First-principles data

According to HSEsol, triclinic Cr2Ti2O7 (space group #2) has a largest atom-resolved magnetic moment of 2.38 μB, a net magnetization of 0.00 T and an energy of the lowest non-ferromagnetic order relative to the ferromagnetic state of -22 meV per magnetic atom.
At the G0W0 from r2SCAN, with spin-orbit coupling where it matters, at 300 K level, W3MoTe8 (space group P63/mmc) (start: r²SCAN, carriers: electrons) shows an n-type DOS effective mass m_d* at the G₀W₀ level of 1.73 mₑ.
At the a model fitted to full electron-phonon transport (PBEsol, on bands fitted to HSE06's, with spin-orbit coupling) level, ZrOS (space group P213) (carriers: holes) shows a peak directionally averaged thermoelectric power factor for holes, predicted by a model fit to full matrix elements of 9.0 μW/(cm K²).
At the r²SCAN level, orthorhombic TaMo3 (space group #74) shows a modulus of rigidity (G) of 119 GPa and a modulus of elasticity in tension of 310 GPa.
According to Boltzmann equation in the hybrid HSE06, orthorhombic ZnAl2GeN4 (space group #31) (temperature: 300) has a direction-averaged lattice thermal conductivity κ_lat at 300 K from the HSE06 phonon BTE of 72.13 W m-1 K-1, a smallest principal value of the lattice thermal conductivity tensor at 300 K (HSE06) of 64.0 W m-1 K-1, a HSE06 Boltzmann-transport lattice thermal conductivity anisotropy (highest/lowest direction) at 300 K of 1.19, a mode-averaged relative phonon linewidth ⟨Γ/ω⟩ (HSE06 + BTE, 300 K) of 0.43 % and a proportion of lattice thermal conductivity due to interband phonon tunnelling at 300 K (Boltzmann transport, HSE06) of 0.22 %.
According to the Bethe-Salpeter equation (on r2SCAN's bands), NH4Na2Tl3Be2InAlF14 (space group P1) (gap: G0W0) has a BSE-calculated electron–hole binding energy of the lowest-lying spin-singlet exciton of 1.229 eV, an energy of the first bright exciton relative to the lowest singlet exciton of 0.000 meV, an energy difference ΔE between the first non-dark singlet state and the lowest singlet state of 0.000 meV, a total oscillator strength density of the lowest-lying bright exciton of 1.65 per nm³, a first bright exciton's oscillator strength in its most strongly absorbed polarisation of 4.9 per nm³ and a singlet–triplet energy gap ΔE_ST of 1620.7 meV.
According to perturbation theory (r2SCAN), orthorhombic MgAs2Te2Se2 (space group #62) has an ε_∞ used in AMSET of 13.1.
At the a learned potential, harmonic, on a structure that the potential relaxed and DFT didn't level, SrPb3O (space group P4/nmm) shows a MLIP-predicted lowest ω_opt(Γ) (< 0 if imaginary) of -4 cm-1, a maximum phonon frequency at Γ from a machine-learned interatomic potential (no NAC) of 331 cm-1, a MLIP-predicted frequency of the softest cell-doubling mode (negative for an unstable mode) of -20 cm-1, a largest imaginary phonon frequency from a machine-learning potential (given as negative, 0 if none) of -20 cm-1 and a maximum phonon frequency (machine-learning potential) of 455 cm-1.
According to r2SCAN+rVV10, Sr8As5Br (space group I-4) has a modulus of rigidity (G) of 25 GPa and a modulus of elasticity in tension of 61 GPa.
According to r²SCAN, Tl2AgAl3Si3O12 (space group Cc) has a B_0 of 28 GPa.
At the r²SCAN level, rhombohedral TmHO (space group #166) shows a r2SCAN Boltzmann-transport lattice thermal conductivity κ_l along the best-conducting direction at 300 K of 20.90 W m-1 K-1.
At the r2SCAN+U level, monoclinic Na2PbNiO4 (space group #10) (temperature: 300) shows a Γ_4ph/Γ_total of heat-carrying phonons at 300 K (r2SCAN+U, BTE) of 6.5 % and a mean free path at which the normalized cumulative κ_ph reaches 0.5 at 300 K in r²SCAN+U BTE calculations of 20.8 nm.
According to Meep, on r2SCAN with the gap of HSE06, orthorhombic Zr2CoNiGeSb (space group #24) has a polarization extinction ratio (PER) of the wire grid at 365 nm of 46.6 dB and a wire-grid transmission for the passed polarisation at 365 nm of 60 %.
At the r²SCAN level, tetragonal WPd4 (space group #87) shows a resistivity ρ at 300 K of 26.0 uOhm cm.
According to r²SCAN, cubic pyrochlore Cd2Nb2O7 (gap: HSE06, wavelength: 589, thickness: 500) has a calculated E_P at the smallest direct gap of 3.16 eV.
According to Meep, on r2SCAN+U with the gap of HSE06, Pb2FeMoO6 (space group C2/m) has a polarization extinction ratio (PER) of the wire grid at 365 nm of 11.3 dB and a wire-grid transmission for the passed polarisation at 365 nm of 79 %.